Q: What does r2SCAN+rVV10 give for vanadium disulfide (VS2) (space group P63mc, No. 186) (remark: not the ground state; doubtful)?
A: The density of states within about 0.2 eV of the Fermi level is 0.733 states/eV per atom.

Q: What does GGA-PBEsol give for MgAuZn2Se4 (space group I-42m, No. 121) (-1.2% biaxial strain in the (001) plane)?
A: The computed band gap is 0.0 eV.

Task: estimate the GGA-PBEsol result for Ti2PtCuIn2 (space group P-6m2, No. 187) (remark: without LO-TO splitting).
Answer: highest zone-center phonon frequency 255 cm-1

Q: What does HSE give for SrNiAu2 (space group R3m, No. 160)?
A: The formation energy is -0.3 eV/atom.

Task: estimate the PET-OMat-S (machine-learned potential) result for ScRuNiGa (space group F-43m, No. 216) (on the lattice of ScRuNiAl).
Answer: lowest optical phonon at the zone centre (negative if imaginary) 179.9 cm⁻¹

Q: What does HSE give for PdAuIn2 (space group Fm-3m) (remark: doubtful: it includes the strain energy of another functional's geometry)?
A: The formation energy is -0.4 eV/atom.

Task: estimate the MACE-MPA-0 (machine-learned potential) result for Sc4AsSb3 (space group Cmmm).
Answer: shear modulus (Hill average) 42.38 GPa, Young's modulus (Hill average) 105.7 GPa, Poisson's ratio (Hill average) 0.247, longitudinal speed of sound in a polycrystal 4.881 km/s, transverse speed of sound in a polycrystal 2.830 km/s and elastic Debye temperature 322.7 K

Task: estimate the DFT-LDA result for MgZr2Ge (space group P4/mmm, No. 123).
Answer: density of states within about 0.2 eV of the Fermi level 0.779 states/eV per atom and mean Fermi velocity 3.961 10⁵ m/s